r2SCAN+rVV10 predicts that isolated Sb atom on a suspended pristine 1T-TiS2 monolayer (where it lands) (remark: the spin state depends on the k-mesh) has a Sb magnetic moment (Hirshfeld) of 0.02 μ_B and a total magnetic moment of 2.03 μ_B.
ωB97M-V//ωB97X-D3(BJ) gives the dissociation of Al(O2CH)⁺ into Al⁺ and O2CH in the gas phase (remark: not checked against measurements) a fragmentation energy at 0 K of 2.81 eV.
r2SCAN+rVV10 predicts that rock-salt BaO [No. 225] (remark: this method missed its lab check) has a calculated bandgap of 2.28 eV. Experiment gives it a band gap of 4.2 eV (single crystal).
r2SCAN on HSE06 geometries predicts that a copper-for-hafnium substitution (CuHf) in baddeleyite-type HfO2 (charge +1, spin 1, about C1 symmetry, nucleus: Cu with 4 O at 1.80 to 1.84 Å, part of the defect, 1.84 Å from the atom with the most spin) (remark: a lower, rearranged state exists; the ground state is unsure) has a N↑ − N↓ in the atom's Voronoi cell of 0.037 electrons.
PBEsol ΔSCF on r2SCAN+rVV10 geometries gives a surface C atom (bonded to 3 H, and to N of the adsorbate; 1.9 Å above the adsorbate-free surface's top heavy atom) beside reacted N2O (turned into CH3N2O (with CH3 from the slab, on Si)) on α-cristobalite SiO2(101) with 4.9 Si-CH3 per nm² (coverage 0.61 per nm²) (remark: its lab check passed, but had no case like this; other products may be lower) a C 1s binding energy (referenced to the vacuum level of the adsorbate-free surface, calibrated to one measured line) of 291.18 eV.
transition-state theory on rev-vdW-DF2//r2SCAN+rVV10 predicts that the etch step (*Ge)2SiCl2 + HCl(g) → (*Ge)SiCl3 + *GeH (HCl breaking the Si-Ge back bond; once the site has reacted with 1 Cl2) on Si0.5Ge0.5(100)-(2×1), with one Cl on each dimer atom (at the Si that starts bonded to Cl at 2.03, Cl at 2.09, Ge at 2.37 and Ge at 2.43 Å, whose 2.37 Å bond breaks, 1.22 nm² cell) (remark: r2SCAN+rVV10 missed its lab check on barriers; a lower path may exist; includes the strain of a crowded layer; one random arrangement of the alloy; other bonds change too) has a log10 of the forward rate per vacant site (s⁻¹) from the gas at a reactant partial pressure of 1 Torr and 25 °C of -19.2, a log10 of the forward rate per vacant site (s⁻¹) from the gas at a reactant partial pressure of 1 Torr and 250 °C of -10.0, a log10 of the forward rate per vacant site (s⁻¹) from the gas at a reactant partial pressure of 1 Torr and 600 °C of -5.0, a common logarithm of the rate coefficient in s⁻¹ for crossing the barrier from the adsorbed state at 25 °C of -12.9 and a common logarithm of the rate coefficient in s⁻¹ for crossing the barrier from the adsorbed state at 250 °C of -2.7.
HSE06 gives a germanium-for-zirconium substitution (GeZr) in baddeleyite (ZrO2) (charge +1, spin 1/2, about C1 symmetry, nucleus: Zr with 7 O at 2.02 to 2.29 Å, 2.14 Å from the atom with the most spin) a CQ(⁹¹Zr) of -23.5 MHz, an asymmetry parameter of the electric-field-gradient (EFG) tensor of 0.51, a N↑ − N↓ in the atom's Voronoi cell of -0.015 electrons, a s-orbital spin population in the atom's PAW sphere of -0.003 electrons, an integrated p spin density inside the atomic PAW sphere of -0.001 electrons and an atomic d spin population ρd (PAW sphere) of -0.011 electrons.
PBEsol ΔSCF on r2SCAN+rVV10 geometries gives an S atom (in SH; bonded to H, and to Zn of the surface; accepting 2 H bonds from O, donating an H bond to O) of reacted H2S (split into SH (on Zn) and H (on O)) on non-crystalline InGaZnO4 carrying 6.9 OH per nm² of surface (coverage 0.86 per nm²) (remark: its lab check passed, but had no case like this; one small patch, and a learned potential made the glass; the surface is metastable, as it has a lower form; other products may be lower) a S 2p3/2 binding energy (referenced to the vacuum level of the adsorbate-free surface, calibrated to one measured line) of 166.59 eV.